Computed values

When delafossite CuRhO₂ (+1.6% [1-100] uniaxial strain, lateral dimensions fixed) is calculated with r²SCAN, the energy relative to the unstrained cell is 1.915 meV/atom and the uniaxial stress, positive in tension is 3.714 GPa. We ran PBEsol on ferroelectric orthorhombic HfO₂ (-1% strain applied along the [100] axis) and found that its hole mass (harmonic mean over directions) is 1.871 m_e, its energy relative to the unstrained cell is 1.245 meV/atom and its uniaxial stress, positive in tension is -3.426 GPa. When PbGeZrTiO₆ in No. 25 (constrained to the SnPbZrTiO₆ lattice) is calculated with LDA, the calculated band gap is 1.65 eV. We ran PBE on Cd₄S₂SeTe in No. 156 and found that its calculated band gap is 0.00 eV. We ran PET-OMat-S+D3(BJ) (machine-learned potential) on K2MgFeF6 in C2/m and found that its bulk modulus is 58 GPa. When Sn₂PbSiGe₄ in No. 6 is calculated with LDA, the formation energy is 0.16 eV per atom. We ran GW (G0W0@PBE) on MgYGaSnN4 in Pm and found that its calculated smallest direct gap is 1.716 eV. When Al₅P₂As₃ in No. 119 (+2% strain applied along the [100] axis) is calculated with PBEsol (remark: without LO-TO splitting), the highest zone-center phonon is 437 cm⁻¹. When WMoSe₃Te in No. 156 is calculated with rev-vdW-DF2, the calculated band gap is 0.73 eV. We ran PBEsol on W2CrAlN2 in P4mm (-0.5% biaxial strain in the (001) plane) and found that its volume is 11.1 Å³ per atom. When BaFe₂P₄ in No. 70 is calculated with PBE, the volume is 17.5 Å³ per atom. We ran PBEsol on an isolated sheet of SnGeSSe (in-plane εxx = εyy = +4%) (remark: doubtful) and found that its ionization energy is 5.21 eV.